DFT results

According to RPBE, phosphorus impurity at the Σ5 (210)[001] symmetric tilt boundary in fcc rhodium (1.24 solute atoms per nm²) (remark: the same calculation in r2SCAN missed its lab check) has a minimum segregation energy over all sites, relative to the most stable bulk Rh site (negative if bound) of -1.84 eV.